| compound | symmetry | case | theory | remark | result |
|---|---|---|---|---|---|
| 3C-carborundum | F-43m, #216 | substitutional Ag impurity at the C site (Ag(C)), defect charge +3, carrier-phonon scattering not included | PBEsol (partly with r²SCAN force constants) + T-matrix and Boltzmann transport | the same calculation in r2SCAN missed its lab check on dopants that give free carriers; the defect's scattering is probably a little low; rough, as it's largely extrapolated to long waves; from a small supercell, whose images affect the defect strongly | lattice thermal conductivity at 300 K (1e21 defects/cm³) 43.1 W/(m K) |
| carbon (C) | Fd-3m, #227 | substitutional Sb (Sb(C)), charge state q = 0, spin S = 1/2, defect density 1×10²⁰ cm⁻³ | r²SCAN + T-matrix and Boltzmann transport | this method missed its lab check; leaves out scattering by the defect's spin or reorientation; rough, as its electronic state depends on the k-points; the force constants are rough; sensitive to a small gap between the defect's levels | lattice thermal conductivity at 300 K (with only the defect's mass change) 524 W/(m K); lattice thermal conductivity at 300 K (with only the defect's force-constant change) 649 W/(m K) |
| β-gallia | - | substitutional C impurity at the O site (C(O)), 3-fold O site with 2 tetrahedral Ga neighbors, q = +4, C relaxes off-site into a C_i–V_O-like configuration, without free-carrier scattering, defect density 1e20 cm^-3, orientational average | r²SCAN + T-matrix and Boltzmann transport | this method missed its lab check on dopants that give free carriers; rough, as a distortion around the defect is nearly unstable | lattice thermal conductivity at 300 K (with only the defect's mass change) 18.7 W/(m K) |
| α-Al2O3 | R-3c | N on O's site, charge -1, no free-carrier scattering, 1e20 defects/cm³, averaged over directions | r²SCAN + T-matrix and Boltzmann transport | this method missed its lab check on dopants that give free carriers; the defect's scattering is probably a little low | lattice thermal conductivity at 300 K (with only the defect's force-constant change) 38.1 W/(m K) |
| hexagonal indium(III) nitride | - | substitutional Mg impurity at the In site (Mg(In)), direction-averaged, defect charge -1, carrier-phonon scattering not included | r²SCAN + T-matrix and Boltzmann transport | this method missed its lab check on dopants that give free carriers; the defect's scattering is probably a little low | lattice thermal conductivity at 300 K (1e17 defects/cm³) 118 W/(m K); lattice thermal conductivity at 300 K (1e18 defects/cm³) 116 W/(m K); lattice thermal conductivity at 300 K (1e19 defects/cm³) 104 W/(m K); lattice thermal conductivity at 300 K (1e20 defects/cm³) 67.3 W/(m K); lattice thermal conductivity at 300 K (1e21 defects/cm³) 27.5 W/(m K) |
| bixbyite indium sesquioxide | - | B interstitial (B(i)), defect charge +3, carrier-phonon scattering not included | r²SCAN + T-matrix and Boltzmann transport | this method missed its lab check on dopants that give free carriers; the defect's scattering is probably a little low; rough, as it's largely extrapolated to long waves | lattice thermal conductivity at 300 K (1e21 defects/cm³) 5.09 W/(m K) |
| monoclinic hafnium dioxide | P21/c, #14 | Ni interstitial (Ni(i)), 1 × 10²⁰ defects per cm³ in the +2 charge state, phonon-carrier scattering not included, axes chosen so that a < b < c | r²SCAN + T-matrix and Boltzmann transport | this method missed its lab check on dopants that give free carriers; the defect's scattering is probably a little low; the host's anharmonic force constants fit less well than usual | lattice thermal conductivity at 300 K (along a) 11.4 W/(m K); lattice thermal conductivity at 300 K (along b) 12.6 W/(m K); lattice thermal conductivity at 300 K (perpendicular to a and b) 9.71 W/(m K) |
| β-trisilicon tetranitride | - | substitutional Zn impurity at the Si site (Zn(Si)), charge state -2, free-carrier scattering neglected, defect concentration 1 × 10²⁰ cm⁻³ | r²SCAN + T-matrix and Boltzmann transport | this method missed its lab check on dopants that give free carriers; the defect's scattering is probably a little low; may not be converged in the phonon mesh; this method makes the pure crystal's conductivity far too high | lattice thermal conductivity at 300 K (perpendicular to c) 62.5 W/(m K); lattice thermal conductivity at 300 K (along c) 109 W/(m K) |
| periclase (magnesia) | - | substitutional Co impurity at the Mg site (Co(Mg)), neutral defect with 3 unpaired electrons, concentration 1 × 10²⁰ cm⁻³ | r²SCAN + T-matrix and Boltzmann transport | this method missed its lab check; leaves out scattering by the defect's spin or reorientation | lattice thermal conductivity at 300 K (free paths limited by boundaries to 20 nm) 18.1 W/(m K); lattice thermal conductivity at 300 K (free paths limited by boundaries to 100 nm) 28.3 W/(m K); lattice thermal conductivity at 300 K (free paths limited by boundaries to 1000 nm) 37.4 W/(m K) |
| zinc-blende indium(III) phosphide | - | substitutional Ti impurity at the In site (Ti(In)), charge state +1, free-carrier scattering neglected, defect concentration 1 × 10²⁰ cm⁻³ | HSE06 (partly with r²SCAN force constants) + T-matrix and Boltzmann transport | the same calculation in r2SCAN missed its lab check on dopants that give free carriers; the defect's scattering is probably a little low | lattice thermal conductivity at 300 K (free paths limited by boundaries to 20 nm) 3.87 W/(m K); lattice thermal conductivity at 300 K (free paths limited by boundaries to 100 nm) 8.62 W/(m K); lattice thermal conductivity at 300 K (free paths limited by boundaries to 1000 nm) 17.5 W/(m K) |
| IGZO (ZnInGaO4) | R3m, #160 | substitutional La impurity at the Zn site (La(Zn)), ordered host, defect charge +1, carrier scattering of phonons omitted, direction-averaged | r²SCAN + T-matrix and Boltzmann transport | this method missed its lab check on dopants that give free carriers; the defect's scattering is probably a little low; the real, disordered material conducts heat much less well | lattice thermal conductivity at 300 K (1e17 defects/cm³) 24.7 W/(m K); lattice thermal conductivity at 300 K (1e18 defects/cm³) 24.2 W/(m K); lattice thermal conductivity at 300 K (1e19 defects/cm³) 21.4 W/(m K); lattice thermal conductivity at 300 K (1e20 defects/cm³) 14.3 W/(m K); lattice thermal conductivity at 300 K (1e21 defects/cm³) 6.59 W/(m K) |
| wurtzite gallium(III) nitride | - | substitutional Gd impurity at the Ga site (Gd(Ga)), defect charge q = 0, n_def = 1 × 10^20 cm^-3, orientation-averaged | PBEsol (partly with r²SCAN force constants) + T-matrix and Boltzmann transport | the same calculation in r2SCAN missed its lab check; from a small supercell, whose images affect the defect strongly | lattice thermal conductivity at 300 K (free paths limited by boundaries to 20 nm) 16.3 W/(m K); lattice thermal conductivity at 300 K (free paths limited by boundaries to 100 nm) 34.8 W/(m K); lattice thermal conductivity at 300 K (free paths limited by boundaries to 1000 nm) 58.0 W/(m K) |